crystal  symmetry  system  functional  remark  result
cubic CuRh2O4  -  O-site S, substituted fraction x = 1/16  vdW-DF  doubtful: the cells may differ in a second way, such as a distortion that only some of them made, so their differences needn't come from the stated change  N(E) within ~0.4 eV of EF 0.852 states/eV per atom; spin polarization ratio near the Fermi energy -9.66 %
MgRuIrGe  F-43m  Mg-site Sn, substituted fraction x = 1/8  optB88-vdW  -  N(E) within ~0.4 eV of EF 0.309 states/eV per atom